Calculated properties

According to HSE06+D3, alpha-krypton difluoride (under an applied pressure of 2 GPa) (remark: without LO-TO splitting) has a highest zone-center phonon frequency of 528 cm-1.